Formula	Symmetry	System	Theory	Remark	Result	measured
TaNb2VO10	Pm	-	PBE	-	hole eff. mass (directional harmonic avg.) 2.435 mₑ	-
tetragonal BaTiO3	P4mm	-1.2% biaxial strain in the (110) plane	PBEsol	-	hole eff. mass (directional harmonic avg.) 1.188 mₑ	-
TiO2	P3221	+0.8% uniaxial strain along [1-100]	r2SCAN	doubtful	hole eff. mass (directional harmonic avg.) 1.741 mₑ	unstrained TiO2 (anatase, I41/amd): hole mass = 0.8 m_e
HfZrO4	I-4m2	-	PBE	doubtful	hole eff. mass (directional harmonic avg.) 1.148 mₑ	-
ScTaO4	Cmmm	-	r2SCAN	-	hole eff. mass (directional harmonic avg.) 2.067 mₑ	-
SnGeSi2O8	Imm2	+1.5% uniaxial strain along [010]	r2SCAN	-	hole eff. mass (directional harmonic avg.) 1.398 mₑ; strain-induced change in total energy 2.570 meV per atom; longitudinal stress in uniaxial tension (+) or compression (−) 6.343 GPa	-
NaLiTa2O6	Cmmm	-	r2SCAN	doubtful	hole eff. mass (directional harmonic avg.) 1.670 mₑ	-
Zn2PI	P3m1	-	TASK	-	hole eff. mass (directional harmonic avg.) 0.316 mₑ	-
Rb2CsScF6	I4/m	-	LDA	doubtful	hole eff. mass (directional harmonic avg.) 3.393 mₑ	-
SrMgFeH6	F-43m	-	PBEsol	doubtful	hole eff. mass (directional harmonic avg.) 7.493 mₑ	-
Ge3Si7	R3m	-	PBEsol	-	hole eff. mass (directional harmonic avg.) 0.174 mₑ	-
CdSnO3	R32	-	PBE	doubtful	hole eff. mass (directional harmonic avg.) 1.682 mₑ	-